First-principles data

* InAl3P2Sb2 [P3m1]: r²SCAN softest optical mode frequency at q = 0 (negative if unstable) 45.03 cm⁻¹
* rubidium hexafluorotungstate(V) [R-3], on the lattice of RbCrF6: PET-OMat-S (machine-learned potential) softest optical mode frequency at q = 0 (negative if unstable) 67.31 cm⁻¹
* W3Rh [Pm-3m]: PBEsol softest optical mode frequency at q = 0 (negative if unstable) 134.4 cm⁻¹
* Sn4TiS4Se6 [P3m1]: CHGNet 0.3.0+D3(BJ) (machine-learned potential) softest optical mode frequency at q = 0 (negative if unstable) 10.34 cm⁻¹